Computed values

Within HSE06-D3(BJ)//r²SCAN+rVV10 with a CCSD(T) cluster correction, the etch step (*Si)(*SiH)2SiH + F2(g) → (*Si)(*SiH)SiHF + *SiHF (F2 breaking the Si-Si chain bond) on H-covered Si(110) with one adatom bound to each topmost Si (periodic slab with a lateral area of 1.25 nm²) (remark: not checked against measurements; the molecule's second half may instead land elsewhere or escape) is found to have an energy of the product state with respect to the non-interacting reactants of -6.92 eV. Within r²SCAN, the Ti-vacancy pair (Ti_Hf–v_Hf) in hafnon (hafnium orthosilicate) (in the q = 0 charge state) (remark: such values missed their lab check) is found to have an initial-state ΔBE(O 1s) vs. defect-free crystal (single atom at r = 2.9 Å from defect center) of 2.50 eV, an initial-state ΔBE(O 1s) vs. defect-free crystal (single atom at r = 3.1 Å from defect center) of 2.46 eV, an initial-state O 1s BE shift vs. the perfect crystal (avg. of 2 atoms, 3.4 Å from defect center) of 0.04 eV, an initial-state ΔBE(O 1s) vs. defect-free crystal (single atom at r = 3.7 Å from defect center) of -0.72 eV, an initial-state ΔBE(Si 2p) vs. defect-free crystal (single atom at r = 3.8 Å from defect center) of -0.53 eV and an initial-state ΔBE(O 1s) vs. defect-free crystal (single atom at r = 3.8 Å from defect center) of 0.33 eV. gaseous InCl2(iPr-amd) (name: dichloro(N,N'-diisopropylacetamidinato)indium) was studied in binary-encounter-Bethe (BEB) theory on G0W0 levels//ωB97X-D3(BJ) (remark: not checked against measurements), where its total electron-impact ionization cross section Q_ion(70 eV) equals 37.1 Å², its total electron-impact ionization cross section Q_ion(100 eV) equals 36.1 Å², its total electron-impact ionization cross section Q_ion(200 eV) equals 28.8 Å², its total electron-impact ionization cross section Q_ion(500 eV) equals 17.0 Å² and its total electron-impact ionization cross section Q_ion(1000 eV) equals 10.3 Å². Within rev-vdW-DF2//r²SCAN+rVV10, the reaction Sn* + 4 F* + 4 NH3(g) → Sn vacancy + Sn(NH2)4(g) + 4 HF(g) at a top Sn atom (originally bonded to 5 O and 1 F) on fluorine-terminated rutile SnO2(110) at 9.3 F nm⁻² (lateral cell area of 1.29 nm²) (remark: r2SCAN+rVV10 missed its lab check on which materials etch; sensitive to the slab's thickness) is found to have an energy change of the overall reaction per etched atom of 6.77 eV. Within optB86b-vdW on r²SCAN geometries, Ge in solid solution in titanium disilicide (TiSi2) in Cmcm (chemical potentials bounded by the elemental phases or spontaneous vacancy formation, competing compounds not considered) (remark: not checked against measurements) is found to have an equilibrium interstitial diffusion activation energy Q in the Ti-rich limit, measured from its lowest-energy site of 6.52 eV and an equilibrium interstitial diffusion activation energy Q in the Si-rich limit, measured from its lowest-energy site of 5.67 eV. Within rev-vdW-DF2, CH2OH on Ru(0001) precovered with C8H12 (1,5-cyclooctadiene) at 1.3 per nm² (1.59 nm² cell, cod: 1,5-cyclooctadiene) is found to have a shortest adsorbate-to-substrate C–Ru bond distance of 2.12 Å, a shortest adsorbate-to-substrate H–Ru bond distance of 1.99 Å, a shortest adsorbate-to-substrate O–Ru bond distance of 2.29 Å, a maximum C–H bond distance in the adsorbate of 1.15 Å, a d_C–O of the adsorbed species of 1.48 Å and a d_O–H of the adsorbed species of 0.98 Å. XeF2 adsorbed on hydroxylated β-Ga2O3(010), with 5.8 terminal OH and 5.8 bridging OH per nm² (coverage 0.73 per nm², reacted: split into Xe (unbound) and 2 × F (on Ga), 2 Xe-F bonds opened) was studied in rev-vdW-DF2//r²SCAN+rVV10 (remark: not checked against measurements; other products may be lower), where its ΔE_ads, reactive, from the gas phase (exothermic < 0) equals -1.09 eV. Within LAK with a full core hole on r²SCAN geometries, an O atom (neighbours Ga at 1.87 Å (which has 4 O), Zn at 2.01 Å (4 O), Zn at 2.08 Å (4 O), In at 2.30 Å (6 O)) in a-InGaZnO4 obtained at a quenching rate of 270 K ps⁻¹ (sample 5, generated by quenching, no defect introduced, smeared by 1 eV, energy axis anchored to the peak position measured for ZnO) (remark: not checked against measurements; a learned potential made the glass) is found to have a height of the only peak in the O K-edge absorption cross-section of 1.57 Mb. An O atom (neighbours Ga at 1.92 Å (which has 4 O), In at 2.19 Å (6 O), In at 2.21 Å (5 O), In at 2.43 Å (6 O); 2.69 Å from the defect) at an O vacancy (charge +2; the missing O was bonded to 3 In and 1 Zn; nearest metals In at 2.2 Å, Zn at 2.4 Å, In at 2.4 Å, In at 2.5 Å and Zn at 2.8 Å) in amorphous multicomponent oxide with In, Ga and Zn cations in a mole ratio of 2:1:3 (broadening of 1 eV, energy axis shifted so the ZnO peak matches experiment) was studied in LAK with a full core hole on r²SCAN geometries (remark: not checked against measurements; a learned potential made the glass), where its maximum cross-section σ_max of the 1st of 2 O K-edge absorption peaks equals 1.34 Mb and its oxygen K-edge photoabsorption cross section at peak 2 of 2 equals 0.70 Mb. An ordered monolayer of the carboxylic acid C7H5F9O2 (R-COOH → RCOO* + ½ H2, R = 1H,1H,2H,2H-perfluorohexyl) on W(110) (clean surface) (2.83 molecules per square nanometre, with 1 in the computational cell) was studied in rev-vdW-DF2 (remark: not checked against measurements), where its work function Φ of the uncoated substrate equals 5.11 eV. the reaction CH3NH2* → CH2NH2* + H* on Al-terminated Ni2Al3(10-11) was studied in RPBE//rev-vdW-DF2, where its intrinsic activation energy of the surface step, from the adsorbed reactant equals 1.51 eV and its E_TS − E(gas-phase reactant) equals 0.71 eV. Within r²SCAN, diffusion of interstitial H in tungsten silicide (WSi2) in I4/mmm (rate-limiting transition state for 3D diffusion, H adjacent to 2 Si) is found to have a H Bader charge of -0.74 e and a Bader atomic volume of hydrogen of 4.3 Å³. An O atom (in H2O; bonded to 2 H, and to Ga of the surface; donating an H bond to O) of reacted H2O2 (split into H2O (on Ga) and O (on As and Ga)) on pristine GaAs(110) (coverage = 0.74/nm2) was studied in r²SCAN ΔSCF on r²SCAN+rVV10 geometries (remark: not checked against measurements; other products may be lower), where its O 1s core-level shift (CLS) referenced to the O with H and O as bonded neighbors in isolated gas-phase H2O2 equals -2.37 eV, its initial-state O 1s core-level shift vs. O bonded to H and O in gas-phase H2O2 equals 0.20 eV and its final-state term of the O 1s core-level binding energy shift relative to the free H2O2 molecule, O bonded to H and O equals -2.57 eV. Within HISS, Ga on Al's site next to a vacancy of O in α-Al2O3 in R-3c (net spin 1 μB at charge -1 and 0 μB at charge -2) (remark: such values missed their lab check) is found to have a vertical photoionization energy for electron emission from charge state -2 of 3.05 eV and a vertical emission energy for radiative hole capture at charge state -2 of 6.40 eV. the aqueous oxidation of the Si-B bond of SiH2(OH)-BH3⁻ (a cluster model of boron-doped silicon) by H2O2 with HCl (one-step oxidation mechanism, with 3 additional explicit waters, etchant as a preformed complex at 1 M) was studied in ωB97M-V/SMD//B3LYP-D4 (remark: this method missed its lab check; another of the molecules may react from a side branch more easily; a lower path may exist), where its Δ‡G at 25 °C (greatest increase from the reactants or any preceding local minimum, counting those off the path) equals 118.3 kJ mol⁻¹ and its log10 of the reaction rate per bond in 1/s from the Eyring equation at 25 °C with the preassociated etchant complex at 1 M equals -7.9. Hf(NH2)F on the mixed hafnium/nitrogen-terminated HfN (100) surface was studied in r²SCAN+rVV10//rev-vdW-DF2 (remark: the same calculation in rev-vdW-DF2 missed its lab check), where its reaction energy to form it from solid hafnium and gaseous HF, NH3 and H2 equals -3.67 eV.